When CuPt2Zr [Pmmn, no. 59] is calculated with DFT (r2SCAN), the total magnetic moment per atom is 0.0 μB/atom.
We ran DFT (r2SCAN) on NaCl-type manganese monotelluride and found that its total magnetic moment per atom is 0.0 μB/atom.